- copper (Cu) (Fm-3m), B_i–S_Cu defect pair, supercell with 108 lattice sites: r2SCAN B–S separation in the most stable configuration found 1.83 Å